With TM, we obtain for PdCs₂H₂ [I4/mmm, #139] a formation energy per atom of -0.2 eV/atom.